Calculated properties

Q: What does r²SCAN-D4/SMD//B3LYP-D4 with 12 explicit outer waters give for the aqueous-phase conversion of [Ga(H₂O)₆]³⁺ to [Ga(C₆H₈N₃O₂)(H₂O)₃]²⁺ by uptake of C₆H₈N₃O₂⁻ and loss of 3 H₂O (ligand, in any protonation state: L-histidinate) (remark: the same calculation in ωB97M-V/SMD missed its lab check; the method's mean absolute error on like measurements is 2.9 log units)?
A: The common logarithm of the equilibrium binding constant at 25 °C is 13.0.

Q: What does r²SCAN-D4/SMD//B3LYP-D4 with 12 explicit outer waters give for the aqueous equilibrium [Pt(SO4)(H2O)3] + SO4²⁻ ⇌ [Pt(SO4)2(H2O)2]²⁻ + H2O (ligand, in any protonation state: sulfate) (remark: the same calculation in ωB97M-V/SMD missed its lab check; the method's mean absolute error on like measurements is 2.9 log units)?
A: The common logarithm of the equilibrium binding constant at 25 °C is 2.2.

Task: estimate the ωB97M-V/SMD//B3LYP-D4 with no outer waters result for the aqueous equilibrium [Ru(H2PO4)2(H2O)4]⁺ + H2PO4⁻ ⇌ [Ru(H2PO4)3(H2O)3] + H2O (ligand, in any protonation state: phosphate) (remark: this method missed its lab check; the method's mean absolute error on like measurements is 9.3 log units).
Answer: common logarithm of the equilibrium binding constant at 25 °C 7.8 and standard free energy of reaction (ΔG°_r, 25 °C) -44.2 kJ mol⁻¹

Task: estimate the r²SCAN-D4/SMD//B3LYP-D4 with 12 explicit outer waters result for Mn(NO₃)(H₂O)₅+ + NO₃- = Mn(NO₃)₂(H₂O)₄ + H₂O (aqueous) (ligand, in any protonation state: nitrate) (remark: the same calculation in ωB97M-V/SMD missed its lab check; the method's mean absolute error on like measurements is 2.9 log units).
Answer: common logarithm of the equilibrium binding constant at 25 °C 3.2